Simulation summary

DFT-HSE06 predicts that Al on Ge's site next to Si on Ge's site in α-quartz GeO2 in P3121 (charge 0, spin 1/2, about C1 symmetry, nucleus: Ge with 4 O at 1.72 to 1.82 Å, 1.82 Å from the atom with the most spin) (remark: HSE06, which gave the structure, may spread the hole too far) has a quadrupole coupling eQVzz/h of ⁷³Ge of -37.7 MHz, a field-gradient asymmetry η of 0.35, a net spin on the atom (in its Voronoi cell) of -0.008 electrons, a net s spin on the atom (in its PAW sphere) of -0.005 electrons, a net p spin on the atom (in its PAW sphere) of -0.013 electrons and a net d spin on the atom (in its PAW sphere) of 0.003 electrons.

r2SCAN on HSE06 geometries predicts that Ca on Al's site next to Ge on Al's site in alpha-Al2O3 in R-3c (charge +1, spin 1/2, about C1 symmetry, nucleus: Ge with 6 O at 1.88 to 1.92 Å, part of the defect, 5.3 Å from the atom with the most spin) has a quadrupole coupling eQVzz/h of ⁷³Ge of -3.49 MHz and a net spin on the atom (in its Voronoi cell) of 0.000 electrons.